Calculated properties

| Compound | System | Functional | Remark | Oxygen–oxygen bond length [angstrom] | Maximum harmonic wavenumber ν̃_max of the defect atoms, host held fixed [cm^-1] | Bader charge averaged over those O atoms [e] |
|---|---|---|---|---|---|---|
| an interstitial O2 molecule in amorphous InGaZnO4 | charge 0, as a triplet O2 molecule, with O bonded to no metal, and O bonded to Zn at 2.46 Å | DFT-r2SCAN | a learned potential made the glass | 1.214 | 1516 | -0.07 |